Simulation summary

Calculations on Co-site Pd (Pd_Co) in AlCoMn2 [F-43m] (substitution level 1/8) with SevenNet-0+D3(BJ) (machine-learned potential) yield a substitution energy of -0.01 eV.